{"compound": "bare Cu(111) surface", "system": "RuO4 adsorbed on a full inhibitor layer of hexafluoroacetylacetone (enol) (bound by Hhfac → C5HO2F6* + ½ H2; 2.7 per nm²), simulation cell cross-section 1.48 nm²", "method": "transition-state theory on optB88-vdW//r2SCAN+rVV10", "remark": "not checked against measurements; the inhibitors move aside, over an unknown barrier; with estimated vibrations", "activation energy of non-dissociative desorption at 250 °C (Arrhenius) [eV]": 2.65, "log10 k_des (k_des in s⁻¹) for desorption of the intact molecule at 150 °C": -14.5, "log10 k_des (k_des in s⁻¹) for desorption of the intact molecule at 250 °C": -8.5, "log10 k_des (k_des in s⁻¹) for desorption of the intact molecule at 350 °C": -4.4}
{"compound": "methylated amorphous SiO2 (a model of SiOCH), with 2.8 Si-CH3 and 1.4 OH per nm²", "system": "H2 adsorbed on a full inhibitor layer of octylphosphonic acid (bound by OctPO3H2 + OH* → PC8H18O3* + H2O; 0.7 per nm²), 1.45 nm² cell", "method": "transition-state theory on r2SCAN+rVV10", "remark": "this method missed its lab check on layers' densities and losses; one patch of a glass that a learned potential made; the slab may have a lower form", "activation energy of non-dissociative desorption at 250 °C (Arrhenius) [eV]": 0.01, "log10 A (s⁻¹), molecular desorption, 250 °C": 12.9, "log10 k_des (k_des in s⁻¹) for desorption of the intact molecule at 150 °C": 12.8, "log10 k_des (k_des in s⁻¹) for desorption of the intact molecule at 250 °C": 12.8, "log10 k_des (k_des in s⁻¹) for desorption of the intact molecule at 350 °C": 12.8, "log10 k_des (k_des in s⁻¹) for desorption of the intact molecule at 450 °C": 12.8}
{"compound": "bare W(110) surface", "system": "tricarbonyl(trimethylenemethane)ruthenium adsorbed on a full inhibitor layer of 3-hexyne (bound by hexyne → C6H9* + ½ H2; 3.4 per nm²), less one molecule per cell,, simulation cell cross-section 1.48 nm²", "method": "transition-state theory on rev-vdW-DF2//r2SCAN+rVV10", "remark": "not checked against measurements; with estimated vibrations", "activation energy of non-dissociative desorption at 250 °C (Arrhenius) [eV]": 0.98, "log10 k_des (k_des in s⁻¹) for desorption of the intact molecule at 150 °C": 8.6, "log10 k_des (k_des in s⁻¹) for desorption of the intact molecule at 250 °C": 10.8, "log10 k_des (k_des in s⁻¹) for desorption of the intact molecule at 350 °C": 12.3}
{"compound": "non-crystalline Al2O3 with 7.2 surface OH groups per square nanometer", "system": "MoO2Cl2 adsorbed on a full inhibitor layer of HCOOH (bound by HCOOH + OH* → CHO2* + H2O; 4.5 per nm²), less one molecule per cell,, simulation cell cross-section 1.11 nm²", "method": "transition-state theory on rev-vdW-DF2//r2SCAN+rVV10", "remark": "not checked against measurements; one patch of a glass that a learned potential made; the slab has a lower form; with estimated vibrations", "activation energy of non-dissociative desorption at 400 °C (Arrhenius) [eV]": 0.59, "log10 k_des (k_des in s⁻¹) for desorption of the intact molecule at 250 °C": 11.6, "log10 k_des (k_des in s⁻¹) for desorption of the intact molecule at 400 °C": 12.9}
{"compound": "bare Mo(110) surface", "system": "bis(ethylcyclopentadienyl)ruthenium adsorbed on a full inhibitor layer of acetylacetone (enol) (bound by Hacac → C5H7O2* + ½ H2; 3.3 per nm²), less one molecule per cell,, simulation cell cross-section 1.54 nm²", "method": "transition-state theory on r2SCAN+rVV10", "remark": "not checked against measurements; with estimated vibrations", "activation energy of non-dissociative desorption at 250 °C (Arrhenius) [eV]": 0.74, "log10 A (s⁻¹), molecular desorption, 250 °C": 18.2, "log10 k_des (k_des in s⁻¹) for desorption of the intact molecule at 150 °C": 9.4, "log10 k_des (k_des in s⁻¹) for desorption of the intact molecule at 250 °C": 11.1, "log10 k_des (k_des in s⁻¹) for desorption of the intact molecule at 350 °C": 12.2}
{"compound": "bare C54-TiSi2(001) slab", "system": "tetrakis(dimethylamido)hafnium adsorbed on a full inhibitor layer of 3-hexyne (bound by hexyne → C6H9* + H*; 2.6 per nm²), less one molecule per cell,, simulation cell cross-section 1.57 nm²", "method": "transition-state theory on r2SCAN+rVV10", "remark": "not checked against measurements; the slab has a lower form; with estimated vibrations", "activation energy of non-dissociative desorption at 250 °C (Arrhenius) [eV]": 1.86, "log10 A (s⁻¹), molecular desorption, 250 °C": 24.1, "log10 k_des (k_des in s⁻¹) for desorption of the intact molecule at 150 °C": 1.9, "log10 k_des (k_des in s⁻¹) for desorption of the intact molecule at 250 °C": 6.1, "log10 k_des (k_des in s⁻¹) for desorption of the intact molecule at 350 °C": 9.0}
{"compound": "Cu2O(100) with a bridging OH density of 5.6 nm⁻², as a model of the native oxide on Cu", "system": "bis(ethylcyclopentadienyl)ruthenium adsorbed on a full inhibitor layer of bis(dimethylamino)dimethylsilane (bound by SiMe2(NMe2)2 + H* → SiC4H12N* + C2H7N; 1.4 per nm²), less one molecule per cell,, simulation cell cross-section 1.43 nm²", "method": "transition-state theory on r2SCAN+rVV10", "remark": "not checked against measurements; with estimated vibrations", "activation energy of non-dissociative desorption at 250 °C (Arrhenius) [eV]": 1.16, "log10 A (s⁻¹), molecular desorption, 250 °C": 18.2, "log10 k_des (k_des in s⁻¹) for desorption of the intact molecule at 150 °C": 4.4, "log10 k_des (k_des in s⁻¹) for desorption of the intact molecule at 250 °C": 7.0, "log10 k_des (k_des in s⁻¹) for desorption of the intact molecule at 350 °C": 8.8}
{"compound": "bare WC(0001), ending in W", "system": "bis(ethylcyclopentadienyl)ruthenium adsorbed, simulation cell cross-section 0.88 nm²", "method": "transition-state theory on r2SCAN+rVV10", "remark": "not checked against measurements; crowded by its periodic images; the adsorbed molecule has a nearly broken bond", "activation energy of non-dissociative desorption at 250 °C (Arrhenius) [eV]": 3.41, "log10 A (s⁻¹), molecular desorption, 250 °C": 18.9, "log10 k_des (k_des in s⁻¹) for desorption of the intact molecule at 150 °C": -21.7, "log10 k_des (k_des in s⁻¹) for desorption of the intact molecule at 250 °C": -13.9, "log10 k_des (k_des in s⁻¹) for desorption of the intact molecule at 350 °C": -8.7, "log10 k_des (k_des in s⁻¹) for desorption of the intact molecule at 450 °C": -4.9}